First-principles data

Calculations on anti-NiAs-type niobium mononitride (-0.75% [1-100] uniaxial strain) with LDA yield an electronic DOS in a window of about ±0.2 eV centered on the Fermi energy of 0.209 states/eV per atom, an average vF of 4.604 10⁵ m/s, an E(ε) − E(0) of 0.883 meV/atom and a uniaxial normal stress (compression negative) of -3.937 GPa.